Calculations on Ga3Ge2RhSc2Y (Amm2) with r2SCAN meta-GGA yield a ρλ along the worst axis of 37.2 ×10⁻¹⁶ Ω m².
With r2SCAN meta-GGA, we obtain for Hf2O7Ra3 (I4/mmm) a mean atomic volume of 17 Å³/atom.